Calculated properties

## HfZrO4 (Pc, no. 7), V_O–Al_Hf, polar orthorhombic phase, Hf and Zr in alternate (001) planes, charge 0, spin 1/2, on the O site with 2 Hf and 2 Zr at a mean 2.19 Å, about C1 symmetry, nucleus: Zr with 6 O at 2.04 to 2.28 Å, 3.45 Å from the atom with the most spin
HSE06 results
remark: hardly checked against measurements for such a metal; much of the isotropic part may be the PAW potential's error; the isotropic part is numerically unsure by about 3 MHz; the orbital term is left out, and may be large; the isotropic part lacks core polarization
isotropic hyperfine parameter a for zirconium-91: -6.04 MHz

## monoclinic ZrO2 (P21/c), F on O's site, charge 0, spin 1/2, on the O site with 3 Zr at a mean 2.09 Å, about C1 symmetry, nucleus: Zr with 7 O at 2.03 to 2.29 Å, 3.95 Å from the atom with the most spin
PBEsol on HSE06 geometries results
remark: hardly checked against measurements for such a metal; much of the isotropic part may be the PAW potential's error; the isotropic part is numerically unsure by about 3 MHz; the orbital term is left out, and may be large; the isotropic part lacks core polarization
isotropic hyperfine parameter a for zirconium-91: 6.90 MHz